{"compound": "tetragonal BaTi2SnO6", "space_group": "P4/mmm", "method": "rMS-RPBEl", "remark": "doubtful: it includes the strain energy of another functional's geometry", "formation energy from the elements [eV per atom]": -2.50}
{"compound": "triclinic C10H6Te2", "space_group": "P-1", "system": "-3.6% biaxial strain parallel to (001), zero out-of-plane strain", "method": "r2SCAN+D3(BJ)", "calculated energy band gap [eV]": 1.91}
{"compound": "La7YO12", "space_group": "Pm", "system": "+1.6% biaxial strain in the (001) plane", "method": "B3PW91", "calculated energy band gap [eV]": 4.25}
{"compound": "tetragonal GdPtPO", "space_group": "P4/nmm", "method": "GGA-PBEsol", "formation energy from the elements [eV per atom]": -1.93}
{"compound": "tetragonal FeCoAl2", "space_group": "P4/mmm", "system": "P4/mmm ordering, 67% unlike pairs", "method": "GGA-PBEsol", "net magnetic moment μ [μB per atom]": 0.12}
{"compound": "monoclinic CuIrI6", "space_group": "C2/m", "method": "PET-MAD-S 1.6 (machine-learned potential)", "remark": "doubtful: it includes the strain energy of another functional's geometry", "formation energy from the elements [eV per atom]": -0.29}
{"compound": "rhombohedral Nb6Co7", "space_group": "R-3m", "system": "at the lattice parameters of Nb6Pd7", "method": "r2SCAN meta-GGA", "electronic density of states near the Fermi level (within about 0.4 eV) [states/eV per atom]": 1.088, "spin polarization near E_F [%]": -8.89, "maximum site-projected spin moment [μB]": 2.092}
{"compound": "Gd2C", "space_group": "R-3m", "system": "-2% uniaxial strain along [0001]", "method": "PBEsol+U", "electronic density of states near the Fermi level (within about 0.2 eV) [states/eV per atom]": 0.569, "average v_F [10⁵ m/s]": 3.152, "spin polarization near E_F [%]": -8.27, "maximum site-projected spin moment [μB]": 7.068}
{"compound": "trigonal VTaSiC3", "space_group": "P3m1", "system": "[1-100] axis strained uniaxially by +0.5%", "method": "CHGNet 0.3.0 (machine-learned potential)", "strain energy per atom [meV per atom]": 0.092, "σ_uniaxial (tensile > 0) [GPa]": 0.499}
{"compound": "trigonal Y2Pd6In", "space_group": "P-3m1", "method": "SevenNet-0 (machine-learned potential)", "min. optical phonon freq. at Γ (imag. as negative) [1/cm]": 51.21}
{"compound": "cubic perovskite thallium manganese fluoride", "system": "[001] axis strained uniaxially by -1%", "method": "B3PW91", "net magnetic moment μ [μB per atom]": 0.00}
{"compound": "rhombohedral NiPbCl6", "space_group": "R-3", "method": "r2SCAN meta-GGA", "cell volume per atom [Å^3/atom]": 24.2}
{"compound": "tetragonal W5Ta", "space_group": "P4/mmm", "system": "(001) in-plane biaxial strain of +2%", "method": "EAM (force field)", "strain energy per atom [meV per atom]": 19.11, "average of the two in-plane principal stresses (tension taken as positive) [GPa]": 9.287}
{"compound": "CoCu6Al7", "space_group": "P2/m", "method": "r2SCAN+rVV10", "cell volume per atom [Å^3/atom]": 12.5}
{"compound": "monoclinic PbSi4O9", "space_group": "C2", "method": "MACE-MPA-0 (machine-learned potential)", "min. optical phonon freq. at Γ (imag. as negative) [1/cm]": 47.38}
{"compound": "tetragonal manganese monoboride", "space_group": "I4_1/amd", "system": "under an applied pressure of 10 GPa", "method": "r2SCAN meta-GGA", "electronic density of states near the Fermi level (within about 0.2 eV) [states/eV per atom]": 0.302, "spin polarization near E_F [%]": 4.45, "maximum site-projected spin moment [μB]": 2.302}
{"compound": "BaSiF6", "space_group": "Fm-3m", "method": "HSE06 hybrid DFT", "lattice constant a [Å]": 8.569, "calculated density [g/cm³]": 2.950, "average nearest-neighbor distance [Å]": 1.804, "measured": "BaSiF6 (rhombohedral, R-3m): density 4.29 g/cm³"}
{"compound": "tetragonal BaAl2NbO6", "space_group": "I-42m", "system": "under an applied pressure of 2 GPa", "method": "r2SCAN meta-GGA", "electronic density of states near the Fermi level (within about 0.2 eV) [states/eV per atom]": 0.441}
{"compound": "tetragonal Ta3TiMo2Pt2", "space_group": "I4mm", "method": "r2SCAN meta-GGA", "cell volume per atom [Å^3/atom]": 16.4}
{"compound": "rhombohedral ZrMnZn3Hg", "space_group": "R3m", "system": "[0001] axis strained uniaxially by +2.4%", "method": "PBEsol+DMFT", "largest long-lived d-shell local moment in the paramagnetic state [μB]": 2.405, "maximum equal-time d-shell moment [μB]": 2.965}
{"compound": "orthorhombic Hg3AlSn4", "space_group": "Cmmm", "system": "at the lattice parameters of In3AlSn4", "method": "MS-PBEl", "remark": "doubtful", "electronic density of states near the Fermi level (within about 0.2 eV) [states/eV per atom]": 0.452}
{"compound": "monoclinic TFE", "space_group": "P2_1/c", "system": "under an applied pressure of 2 GPa", "method": "HSE06+D3", "calculated E_g^dir [eV]": 6.736}
{"compound": "trigonal Li2TeCl6", "space_group": "P-31m", "system": "[1-100] axis strained uniaxially by +4.5%", "method": "r2SCAN+D3(BJ)", "cell volume per atom [Å^3/atom]": 23.4}
{"compound": "monoclinic monosilane", "space_group": "C2/c", "system": "under an applied pressure of 2 GPa", "method": "r2SCAN+D3(BJ)", "median energy of optical excitations [eV]": 8.886}